DFT results

With DFT-HSE06, we obtain for Zr-site Nb paired with an O monovacancy (Nb_Zr–V_O) in m-ZrO₂ (charge -2, spin 1/2, on the O site with 4 Zr at a mean 2.21 Å, about C1 symmetry, nucleus: Zr with 6 O at 2.11 to 2.24 Å, 3.12 Å from the atom with the most spin) (remark: not checked against measurements) a ⁹¹Zr quadrupole coupling constant CQ of -43.5 MHz and an EFG asymmetry parameter η of 0.23.